Simulation summary

At the ωB97M-V/SMD//B3LYP-D4 with no outer waters level, [TeO2(HO2)2(OH)2]2− in water (octahedral, singlet, ligand bound by 2 O, protonated at O ×2; ligand, in any protonation state: peroxide) shows a partial charge on Te from IAO population analysis of 2.71 e, a mean IAO group charge of a coordinated HO2 unit of -0.71 e, an average IAO charge per hydroxide ligand of -0.54 e, a ⟨q_IAO(O_oxo)⟩ of -1.11 e and a maximum hydrogen IAO charge of 0.399 e.